{"compound": "hexagonal MoN2", "space_group": "P6_3/mmc", "system": "+0.8% uniaxial deformation along [1-100]", "method": "DFT-r2SCAN", "strain energy per atom [meV/atom]": 0.777, "σ (uniaxial, tension positive) [GPa]": 3.576}
{"compound": "InGa4Sb5", "space_group": "R3m", "system": "+1.2% biaxial strain in the (0001) plane", "method": "DFT-r2SCAN", "strain energy per atom [meV/atom]": 2.954, "direction-averaged in-plane stress σ_ip (positive for tension) [GPa]": 1.281}